DFT results

* KLiBe2Bi2 in #164: PBEsol enthalpy of formation -0.09 eV/atom